zinc- and silicon-codoped wurtzite Al₀.₆₇Sc₀.₃₃N, with 8.33% and 8.33% of cation sites occupied, respectively, fully relaxed Al₂₄Sc₁₆Si₄Zn₄N₄₈ supercell, one special quasi-random structure / r2SCAN+rVV10 / longitudinal wave velocity along the c axis at constant electric displacement 8.45 km/s
wurtzite Al₀.₆₇Sc₀.₃₃N with substitutional Ti (2.08% of cations) and substitutional C (2.08% of anions), fully relaxed Al₃₁Sc₁₆TiCN₄₇ supercell, one special quasi-random structure / HSE06 / longitudinal wave velocity along the c axis at constant electric displacement 8.73 km/s